Within r²SCAN on r²SCAN+rVV10 geometries, a C atom (in C4H13N2Si; bonded to 3 H and N; one of 4 alike) of the adsorbed product of the step SiH(NMe2)3 → SiH(NMe2)2* + NMe2* on clean (-111) face of HfO2 in the monoclinic phase (adsorption density 0.76 nm⁻²) (remark: the product may have lower forms) is found to have an atoms-in-molecules (AIM) charge on C in the ground state of 0.30 e, a Bader charge of C with the core hole (hole charge included) of -0.80 e, a Bader electrons gained by the adsorbate upon core-hole creation (overestimates the charge transfer) of 0.15 and a max–min spread in initial-state C 1s chemical shifts among like atoms of 0.10 eV.
Ge replacing Si next to F replacing C in 4H-carborundum (4H structure, charge state -1, at the carbon site coordinated by 4 Si at 1.88 to 1.90 Å and the silicon site coordinated by 4 C at 1.88 to 1.89 Å) was studied in r2SCAN, where its Q_C (Bader, single atom at r = 3.6 Å from the defect centre) equals -2.79 e, its Q_Si (Bader, single atom at r = 4.1 Å from the defect centre) equals 2.77 e, its Q_Si (Bader, single atom at r = 5.0 Å from the defect centre) equals 2.74 e, its Q_C (Bader, single atom at r = 5.5 Å from the defect centre) equals -2.79 e and its Q_C (Bader, single atom at r = 5.6 Å from the defect centre) equals -2.79 e.
Within r²SCAN on r²SCAN+rVV10 geometries, a C atom (bonded to 2 H and 2 C; C-C 1.52 Å) of intact adsorbed BuPO3H2 on amorphous SiO2 with 4.1 F per nm² (coverage 0.69 per nm²) (remark: one small patch, and a learned potential made the glass; the surface is metastable, as it has a lower form) is found to have an atoms-in-molecules (AIM) charge on C in the ground state of 0.04 e, a Bader charge of C with the core hole (hole charge included) of -1.05 e and a Bader electrons gained by the adsorbate upon core-hole creation (overestimates the charge transfer) of 0.05.
A C atom (bonded to 3 C, and to W of the surface) of intact adsorbed benzaldehyde on bare W(110) (coverage 0.88 per nm²) was studied in r²SCAN on r²SCAN+rVV10 geometries, where its atoms-in-molecules (AIM) charge on C in the ground state equals -0.19 e, its Bader charge of C with the core hole (hole charge included) equals -1.26 e and its Bader electrons gained by the adsorbate upon core-hole creation (overestimates the charge transfer) equals 0.89.
A C atom (in a molecule with no bond to the surface; bonded to H, 2 C and Zr; one of 5 alike) of intact adsorbed ZrCp(NMe2)3 on β-Si3N4(0001) with 6.0 NH2 and 6.0 NH per nm² (coverage 0.67 per nm²) was studied in r²SCAN on r²SCAN+rVV10 geometries, where its atoms-in-molecules (AIM) charge on C in the ground state equals -0.14 e, its Bader charge of C with the core hole (hole charge included) equals -1.28 e, its Bader electrons gained by the adsorbate upon core-hole creation (overestimates the charge transfer) equals 0.05 and its max–min spread in initial-state C 1s chemical shifts among like atoms equals 0.06 eV.
Within r²SCAN on r²SCAN+rVV10 geometries, a C atom (bonded to H, 2 C and Mg; C-C 1.42 Å, C-Mg 2.36 Å; one of 5 alike) of intact adsorbed MgCp2 on amorphous Al2O3 with 7.2 F per nm² (coverage 0.90 per nm²) (remark: one small patch, and a learned potential made the glass; the surface is metastable, as it has a lower form; partly dissociated, with a bond stretched by over 18%; a bond of the surface opens) is found to have an atoms-in-molecules (AIM) charge on C in the ground state of -0.16 e, a Bader charge of C with the core hole (hole charge included) of -1.27 e, a Bader electrons gained by the adsorbate upon core-hole creation (overestimates the charge transfer) of 0.07 and a max–min spread in initial-state C 1s chemical shifts among like atoms of 0.09 eV.